Computed values

| compound | case | functional | remark | transition-state energy above the adsorbed reactants [eV] | E(TS) − E(separated reactants) [eV] | back-reaction barrier from the surface-bound products [eV] |
|---|---|---|---|---|---|---|
| α-cristobalite SiO2(101) with 4.9 single silanols per nm² | reaction O-AlMe2* + MeOH → O-AlMe(OMe)* + CH4 (co-reactant's ligand exchange; following O-H* + AlMe3 → O-AlMe2* + CH4; the grafted Al is bonded to one O and one OH of the surface), 1.63 nm² cell | HSE06-D3(BJ)//r2SCAN+rVV10 with a CCSD(T) cluster correction | r2SCAN+rVV10 missed its lab check on barriers | 1.05 | 0.11 | 1.41 |